Computed values

- slab model of the orthorhombic Pca21 ZrO₂ (100) surface (free-standing, 6 cation layers), polar axis c, 1×2 cell, bare, doped with 1 Al for Zr and 1 F for O per 51 Å² cell, dopants in the second cation layer: r²SCAN on r²SCAN+rVV10 geometries (remark: not checked against measurements) solution energy per Al, taking up corundum and HF and giving off monoclinic ZrO₂ and H₂O -0.676 eV per Al, vacuum-level step change ΔΔE_vac (doped minus undoped, dopant side minus opposite side) 0.33 eV
- freestanding (1̄11)-oriented monoclinic HfO₂ (P21/c) thin film with a thickness of 6 cation layers, with 2 H2O taken up on each face, doped with 2 Al for Hf and 1 O vacancy per 44 Å² cell, dopants in the second cation layer: PBEsol on r²SCAN+rVV10 geometries (remark: not checked against measurements) solution energy relative to corundum and monoclinic HfO₂ 1.068 eV per Al